[r2SCAN+rVV10] a shorted capacitor of polar (Pca21) Hf0.5Zr0.5O2 (001) between Ta-ended TaN(111) electrodes, 8 cation planes thick, ordered alloy, rock-salt TaN strained to fit the film, abrupt single-domain model, polarization counted from cubic fluorite, with 1 O added for each outermost cation at its top interface, polarized toward the top interface (remark: the same calculation in HSE06 missed its lab check; an electrode reconstructed): electron barrier height for polarization directed away from the interface = 1.02 eV, electron Schottky barrier height with polarization pointing toward the interface = 0.70 eV, E_F − E_V at the interface that the polarisation points away from = 3.60 eV, Φ_p (P pointing toward the interface) = 3.93 eV
[HSE06 band edges on the r2SCAN+rVV10 line-up] short-circuited TiN(111)/Hf0.5Zr0.5O2(001)/TiN(111) capacitor with a polar Pca2_1 film and Ti-terminated electrodes, 8 cation layers thick, ordered alloy, rock-salt TiN strained to match the film, abrupt interfaces, single domain, polarization referenced to cubic fluorite, 1/6 extra O per outermost cation at the top interface, polarization pointing away from that interface (remark: this method missed its lab check; the film became distorted at an interface): electron Schottky barrier height with polarization pointing toward the interface = 0.82 eV
[PBEsol on r2SCAN+rVV10 geometries] zero-bias MIM junction of FE ZrO2(111) (Pca2_1) with Ru(0001) on both sides, 6 cation planes thick, hcp Ru strained to fit the film, abrupt single-domain model, polarization counted from cubic fluorite, with 1/2 O removed for each outermost cation at its top interface, polarized toward the top interface (remark: the same calculation in HSE06 missed its lab check): electron barrier height for polarization directed away from the interface = 1.32 eV, electron Schottky barrier height with polarization pointing toward the interface = 1.20 eV, E_F − E_V at the interface that the polarisation points away from = 2.50 eV, Φ_p (P pointing toward the interface) = 2.62 eV
[TASK on r2SCAN+rVV10 geometries] short-circuited TiC(111)/Hf0.5Zr0.5O2(001)/TiC(111) capacitor with a polar Pca2_1 film and Ti-terminated electrodes, 8 cation monolayers, chemically ordered, rocksalt TiC epitaxially strained to the ferroelectric, atomically sharp interfaces, monodomain, P referenced to the Fm-3m fluorite phase (remark: the same calculation in HSE06 missed its lab check; the film became distorted at an interface): electron Schottky barrier height with polarization pointing toward the interface = 0.40 eV
[LDA on r2SCAN+rVV10 geometries] short-circuited IrO2(100)/Hf0.5Zr0.5O2(001)/IrO2(100) capacitor with a polar Pca2_1 film and O-terminated electrodes, 8 cation planes thick, ordered alloy, rutile IrO2 strained to fit the film, abrupt single-domain model, polarization counted from cubic fluorite, with 1/2 N added for each outermost cation at its top interface, polarized away from the top interface (remark: the same calculation in HSE06 missed its lab check; an electrode reconstructed): electron barrier height for polarization directed away from the interface = 2.47 eV, electron Schottky barrier height with polarization pointing toward the interface = 1.19 eV, E_F − E_V at the interface that the polarisation points away from = 1.47 eV, Φ_p (P pointing toward the interface) = 2.75 eV
[spin-polarized r2SCAN+rVV10 on geometries relaxed without spin] Ir(001)/BaTiO3(001)/SrRuO3(001) capacitor, listed top to bottom, with SrO-ended SrRuO3 and tetragonal P4mm BaTiO3, in short circuit, 17 cation layers ending in TiO2, cubic perovskite SrRuO3 and fcc Ir coherently strained to the film, ideal abrupt interfaces, single-domain, P ↓ spontaneously reversed from P ↑ (remark: the same calculation in HSE06 missed its lab check; sensitive to spin; a band edge is near the Fermi level in r2SCAN+rVV10, so carriers may spill into the film): electron barrier height for polarization directed away from the interface = 0.44 eV, electron Schottky barrier height with polarization pointing toward the interface = 0.05 eV, E_F − E_V at the interface that the polarisation points away from = 1.78 eV, Φ_p (P pointing toward the interface) = 2.17 eV
[r2SCAN+rVV10] polar tetragonal (P4mm) PbTiO3(001) slab between the (001) faces of two short-circuited copper electrodes, ferroelectric thickness 16 cation layers, lower face TiO2, upper face PbO, fcc copper contacts strained to match it, ideally abrupt interfaces, one domain, P toward the top contact after switching on its own from the opposite direction (remark: the same calculation in HSE06 missed its lab check; the electrode is strained by up to 8.7%; a band edge is near the Fermi level in r2SCAN+rVV10, so carriers may spill into the film): electron barrier height for polarization directed away from the interface = 0.92 eV, electron Schottky barrier height with polarization pointing toward the interface = 0.23 eV, E_F − E_V at the interface that the polarisation points away from = 1.09 eV, Φ_p (P pointing toward the interface) = 1.78 eV
[LDA on r2SCAN+rVV10 geometries] zero-bias MIM junction of FE Hf0.5Zr0.5O2(001) (Pca2_1) with Mo(110) on both sides, 8 cation planes thick, ordered alloy, bcc Mo strained to fit the film, abrupt single-domain model, polarization counted from cubic fluorite, with Mo in place of all the outermost cations and 1 O added for each outermost cation at its top interface, polarized away from the top interface (remark: the same calculation in HSE06 missed its lab check; sensitive to spin; the film became distorted at an interface): electron barrier height for polarization directed away from the interface = 2.31 eV, electron Schottky barrier height with polarization pointing toward the interface = 1.12 eV, E_F − E_V at the interface that the polarisation points away from = 1.70 eV, Φ_p (P pointing toward the interface) = 2.88 eV
[PBEsol on r2SCAN+rVV10 geometries] zero-bias MIM junction of FE HfO2(001) (Pca2_1) with W(110) on both sides, 8 cation planes thick, bcc W strained to fit the film, abrupt single-domain model, polarization counted from cubic fluorite, with 1/2 O added for each outermost cation at its top interface, polarized away from the top interface (remark: the same calculation in HSE06 missed its lab check): electron barrier height for polarization directed away from the interface = 1.72 eV, electron Schottky barrier height with polarization pointing toward the interface = 2.03 eV, E_F − E_V at the interface that the polarisation points away from = 2.68 eV, Φ_p (P pointing toward the interface) = 2.37 eV
[RPBE on r2SCAN+rVV10 geometries] short-circuited Ir(110)/HfO2(001)/Ir(110) capacitor with a monoclinic (P21/c) film, 8 cation planes, same lattice as the polar phase, twofold axis a lying along the polar phase's long axis, fcc Ir electrodes strained onto the film, abrupt monodomain (remark: the same calculation in HSE06 missed its lab check): average electron Schottky barrier of the top and bottom interfaces = 1.95 eV, p-type SBH (average of both contacts) = 2.29 eV
[HSE06 band edges on the r2SCAN+rVV10 line-up] a shorted capacitor of wurtzite Al0.67Sc0.33N (0001) between Ru(0001) electrodes, 8 cation planes thick, ordered alloy with zigzag chains of the rarer cation, hcp Ru strained to fit the film, abrupt single-domain model, with 1/3 N added for each outermost cation at its top interface, polarized away from the top interface (remark: this method missed its lab check): electron barrier height for polarization directed away from the interface = 2.34 eV, electron Schottky barrier height with polarization pointing toward the interface = 2.04 eV, E_F − E_V at the interface that the polarisation points away from = 1.81 eV, Φ_p (P pointing toward the interface) = 2.12 eV
[PBEsol with a finer k-mesh on r2SCAN+rVV10 geometries] a shorted capacitor of polar (Pca21) HfO2 (111) between Ru(0001) electrodes, 6 cation planes thick, hcp Ru strained to fit the film, abrupt single-domain model, polarization counted from cubic fluorite, with 1 O removed for each outermost cation at its top interface, polarized toward the top interface (remark: the same calculation in HSE06 missed its lab check): electron barrier height for polarization directed away from the interface = 1.69 eV, electron Schottky barrier height with polarization pointing toward the interface = 1.39 eV, E_F − E_V at the interface that the polarisation points away from = 2.63 eV, Φ_p (P pointing toward the interface) = 2.94 eV
[PBEsol on r2SCAN+rVV10 geometries] hexagonal wurtzite ZnO(0001) slab between the C-terminated (111) surfaces of two TiC electrodes shorted together, single-domain slab with 8 cation planes, TiC in the NaCl structure strained to fit it, atomically abrupt interfaces (remark: the same calculation in HSE06 missed its lab check; the electrode is strained by up to 5.7%; an electrode reconstructed; sensitive to the k-mesh; a band edge is near the Fermi level in r2SCAN+rVV10, so carriers may spill into the film): electron barrier height for polarization directed away from the interface = -1.32 eV, electron Schottky barrier height with polarization pointing toward the interface = -0.52 eV, E_F − E_V at the interface that the polarisation points away from = 2.03 eV, Φ_p (P pointing toward the interface) = 1.23 eV
[PBEsol on r2SCAN+rVV10 geometries] PbTiO3(001) slab in the tetragonal P4mm phase between two O-terminated IrO2(110) contacts held at equal potential, 11 cation planes thick, ending in PbO, rutile IrO2 strained to fit the film, single domain (remark: the same calculation in HSE06 missed its lab check; an electrode reconstructed; an interface reacted): electron barrier height for polarization directed away from the interface = 1.08 eV, electron Schottky barrier height with polarization pointing toward the interface = 0.74 eV, E_F − E_V at the interface that the polarisation points away from = 0.60 eV, Φ_p (P pointing toward the interface) = 0.94 eV
[HSE06 band edges on the r2SCAN+rVV10 line-up] short-circuited Pt(111)/Hf0.5Zr0.5O2(111)/Pt(111) capacitor with the film in the ferroelectric Pca2_1 phase, 6 cation planes thick, ordered alloy, fcc Pt strained to fit the film, abrupt single-domain model, polarization counted from cubic fluorite, with 1/2 O added for each outermost cation at its top interface, polarized away from the top interface (remark: this method missed its lab check; an electrode reconstructed): electron barrier height for polarization directed away from the interface = 3.62 eV, electron Schottky barrier height with polarization pointing toward the interface = 2.84 eV, E_F − E_V at the interface that the polarisation points away from = 2.11 eV, Φ_p (P pointing toward the interface) = 2.88 eV
[r2SCAN+rVV10] wurtzite-phase Ga0.67Sc0.33N(0001) layer between two palladium (111) contacts held at the same potential, sharp-interface monodomain model, 8 cation planes, ordered supercell with zigzag minority-cation chains, Pd (fcc, Fm-3m) strained to the film's in-plane cell (remark: the same calculation in HSE06 missed its lab check): electron barrier height for polarization directed away from the interface = 2.26 eV, electron Schottky barrier height with polarization pointing toward the interface = 2.11 eV, E_F − E_V at the interface that the polarisation points away from = 1.22 eV, Φ_p (P pointing toward the interface) = 1.37 eV